At the optB88-vdW level, NdFeO3 (Pnma) (remark: in its own antiferromagnetic order; 4f moments left out) shows a magnetic moment of 0.00 μB/atom.